CoTe5 (space group P-3m1) | r²SCAN+rVV10 | bulk modulus: 39 GPa
Mg2GaSbN4 (space group Pc) | HSE06 hybrid DFT | calculated least direct gap: 2.89 eV | calculated band gap with spin-orbit coupling: 2.89 eV
Lu$_2$O$_3$ (space group R$\bar{3}$c, rhombohedral), gap: HSE06, wavelength: 1030, thickness: 500 | r²SCAN with independent particles and HSE06's gap, at 1030 nm | refractive index at 1030 nm, if that lies below the direct gap: 1.96 | birefringence at 1030 nm, if that lies below the direct gap: 0.045
AgAlRb$_2$Sb$_2$ (space group Ibam, orthorhombic) | r²SCAN+rVV10 | volume: 34.3 Å³/atom
PbS$_7$Zr$_4$ (space group R$\bar{3}$m, rhombohedral) | r²SCAN+rVV10 | magnetic moment: 0.00 μB/atom
AlGaN$_2$ (space group R3m, rhombohedral), temperature: 300, grain: 20 | Boltzmann equation in r²SCAN | mean lattice thermal conductivity at 300 K by the Boltzmann equation in r2SCAN: 152.11 W/(m K) | lattice thermal conductivity in its worst direction at 300 K by the Boltzmann equation in r2SCAN: 117.09 W/(m K) | ratio of the best direction's lattice thermal conductivity to the worst's at 300 K by the Boltzmann equation in r2SCAN: 1.45 | mean width of the phonons, as a share of their frequency, at 300 K by the Boltzmann equation in r2SCAN: 0.31 % | share of the lattice thermal conductivity that is tunnelling between modes at 300 K by the Boltzmann equation in r2SCAN: 0.31 % | mean lattice thermal conductivity in r2SCAN at 300 K in grains of 20 nm: 20.0 W/(m K)
Cu7AuAl16 (space group Fm-3m) | r2SCAN meta-GGA | bulk modulus: 109 GPa
O$_4$Sc$_3$ (space group Pm$\bar{3}$m, cubic) | DFT (PBEsol) | bulk modulus: 194 GPa
K3LiSi4 (space group Pnma) | r2SCAN meta-GGA | calculated band gap: 1.77 eV
CaGeLi$_2$SnTe$_4$ (space group Cm, monoclinic) | r²SCANh | calculated band gap: 1.41 eV
N$_4$YZr$_4$ (space group I4/m, tetragonal) | r²SCAN+rVV10 | width of the hyperbolic range of photon energy: 0.00 eV | chroma C*: 11 | lightness L*: 83 | redness a*: -5 | yellowness b*: 10 | least plasma energy over polarisations: 3.77 eV
triclinic Bi$_2$Rh | optB86b-vdW | magnetic moment: 0.00 μB/atom